Calculated properties

hydroxylated monoclinic ZrO2(001) surface with a bridging OH density of 7.5 nm⁻², reaction O-H* + Zr(NMe2)4 → O-Zr(NMe2)3* + HNMe2 (first ligand exchange), cell cross-section 1.07 nm² parallel to the surface
functional: HSE06-D3(BJ)//r²SCAN+rVV10
remark: not checked against measurements; crowded by its periodic images
adsorption energy before reaction (negative if bound): -2.49 eV

slab of Si(111) whose top-layer atoms are each capped with one H, etch step H2O2(g) → H2O (near the surface, with no covalent bond to it) + O (on a further Si and a further H), with the surface's Si-H parted (the first reaction of H2O2 near the Si-Si back bond of (*Si)Si(OH)3; once the site has reacted with 2 H2O), computational cell spanning 1.15 nm² in the surface plane
functional: RPBE//r²SCAN+rVV10
remark: not checked against measurements
adsorption energy before reaction (negative if bound): -0.20 eV
reaction energy (from the separated reactants to the product): -4.18 eV

bare germanium (001) wafer surface, 2×1 reconstructed, reaction SiH4(g) → SiH3* + H* (dissociative adsorption) at neighbouring atoms of two dimers in one row (bare Ge and bare Ge), cell cross-section 2.56 nm² parallel to the surface
functional: HSE06-D3(BJ)//r²SCAN+rVV10
remark: not checked against measurements
adsorption energy before reaction (negative if bound): -0.48 eV
reaction energy (from the separated reactants to the product): -1.35 eV

AlN(10-10), with one NH2 on each top Al and one H on each top N, reaction N-AlMe2* + N → N-AlMe(CH2)* + NH (hydrogen abstraction by a radical; following N-H* + AlMe3 → N-AlMe2* + CH4; the grafted Al is bonded to one N and one NH2 of the surface), 0.93 nm² cell
functional: r²SCAN+rVV10
remark: not checked against measurements; no other adsorption site was searched
adsorption energy before reaction (negative if bound): -0.10 eV

dimer-reconstructed (100) face of Si0.5Ge0.5 with OH bound to each dimer's silicon atom and H to its germanium partner, alternating sides along the row, etch step (*Ge)(*GeH)(*Si)Si(OH) + HBr(g) → (*GeH)(*Si)SiBr(OH) + *GeH (HBr breaking the Si-Ge back bond), silicon atom with starting bonds of 1.66 Å to oxygen, 2.36 Å to silicon and 2.39 and 2.47 Å to germanium, losing the 2.39 Å bond, 1.22 nm² simulation cell
functional: HSE06-D3(BJ)//r²SCAN+rVV10 with a ωB97M-V cluster correction
remark: not checked against measurements; one random arrangement of the alloy
adsorption energy before reaction (negative if bound): -0.43 eV

α-cristobalite SiO2(101) with a single-silanol density of 4.9 × 10^14 cm⁻², etch step (*O)3SiF + FNO(g) → (*O)2SiF2 + *ONO (FNO breaking the Si-O back bond), simulation cell with a 1.63 nm² cross-section parallel to the surface
functional: rev-vdW-DF2//r²SCAN+rVV10
remark: not checked against measurements
adsorption energy before reaction (negative if bound): -0.45 eV
reaction energy (from the separated reactants to the product): 0.39 eV

clean (0001) facet of α-phase Al2O3, reaction SiMe2(NMe2)2 → SiMe2(NMe2)* + NMe2* (dissociative adsorption), cell cross-section 1.37 nm² parallel to the surface
functional: r²SCAN+rVV10
remark: not checked against measurements
adsorption energy before reaction (negative if bound): -2.51 eV
reaction energy (from the separated reactants to the product): -2.62 eV
reaction energy (from the separated reactants to the product, at the best site found): -3.01 eV

amorphous AlF3, ligand transfer F* + Hhfac → hfac* + HF, which hands hfac to a top Al atom (originally bonded to 5 F), 1.39 nm² cell
functional: HSE06-D3(BJ)//r²SCAN+rVV10
remark: not checked against measurements; one site of one small amorphous model
adsorption energy before reaction (negative if bound): -1.55 eV
reaction energy (from the separated reactants to the adsorbed products, before desorption): 0.05 eV
reaction energy (from the separated reactants to the separated products, in the surface's lowest form found): -0.31 eV

bare (001) face of GaAs with the β-type centered (4×4) reconstruction, reaction HCl(g) → Cl* + H* (dissociative adsorption) at the two atoms of one dimer (bare As and bare As), dimer in the middle position of its block, in-plane cell area 1.28 nm²
functional: r²SCAN+rVV10
remark: not checked against measurements
adsorption energy before reaction (negative if bound): -0.20 eV
reaction energy (from the separated reactants to the product): 0.52 eV

amorphous HfO2 with 6.7 OH per nm², reaction O-H* + ZrCp(NMe2)3 → O-Zr(C5H5)(NMe2)2* + HNMe2 (first ligand exchange), 1.19 nm² cell
functional: r²SCAN+rVV10
remark: not checked against measurements; one patch of a glass that a learned potential made
adsorption energy before reaction (negative if bound): -1.63 eV
reaction energy (from the separated reactants to the separated products, at the best site found): -2.00 eV

(2×2) oxygen-covered Ru(0001) surface at 1/4 monolayer coverage in hcp sites, reaction MeOH → OMe* + H* (dissociative adsorption), cell cross-section 1.01 nm² parallel to the surface
functional: RPBE//r²SCAN+rVV10
remark: not checked against measurements
adsorption energy before reaction (negative if bound): -0.25 eV
reaction energy (from the separated reactants to the product): 0.49 eV
reaction energy (from the separated reactants to the product, at the best site found): 0.05 eV

H/Si(001)-(2×1), H-covered everywhere but the reaction site, reaction SiH2Cl2(g) → SiH2Cl* + Cl* (dissociative adsorption; SiH2Cl goes to the Si atom and Cl to the Ga atom) at the two atoms of one dimer (bare Si and bare Ga), cell cross-section 2.36 nm² parallel to the surface
functional: rev-vdW-DF2//r²SCAN+rVV10
remark: not checked against measurements
adsorption energy before reaction (negative if bound): -0.43 eV
reaction energy (from the separated reactants to the product): -1.09 eV

a-InGaZnO4 surface, OH coverage 6.9 nm⁻², reaction O-AlMe2* + H2O → O-AlMe(OH)* + CH4 (co-reactant's ligand exchange; following O-H* + AlMe3 → O-AlMe2* + CH4; the grafted Al is bonded to one O and one OH of the surface), cell cross-section 1.16 nm² parallel to the surface
functional: HSE06-D3(BJ)//r²SCAN+rVV10
remark: not checked against measurements; one patch of a glass that a learned potential made
adsorption energy before reaction (negative if bound): -0.77 eV
reaction energy (from the separated reactants to the separated products, at the best site found): -1.64 eV

bare β-Si3N4(0001), reaction SiMe3(NMe2) → SiMe3* + NMe2* (dissociative adsorption), cell cross-section 1.50 nm² parallel to the surface
functional: RPBE//r²SCAN+rVV10
remark: not checked against measurements
adsorption energy before reaction (negative if bound): -0.66 eV
reaction energy (from the separated reactants to the product): -0.94 eV

4H-SiC(0001) with all other sites capped by H, reaction C2H2(g) → C2H2* (addition to dangling bonds; one C atom bonds to the bare site) at a bare Si atom, H on an adjacent Si, 0.98 nm² surface cell
functional: ωB97M-V//r²SCAN+rVV10
remark: not checked against measurements
adsorption energy before reaction (negative if bound): -0.19 eV
reaction energy (from the separated reactants to the product): -1.30 eV

H-terminated Si(001)-(2×1) with one subsurface P atom directly below the reaction site, reaction Si2H6(g) + H* → SiH3* + SiH4(g) (exchange with a surface group; the molecule's Si atom gives one of its own H atoms to the leaving group, and takes the surface's) at a surface Si atom, cell cross-section 2.36 nm² parallel to the surface
functional: r²SCAN+rVV10
remark: not checked against measurements
adsorption energy before reaction (negative if bound): -0.33 eV
reaction energy (from the separated reactants to the separated products): -0.27 eV
reaction energy (from the separated reactants to the adsorbed products, before desorption): -0.43 eV
desorption energy of the gaseous product: 0.16 eV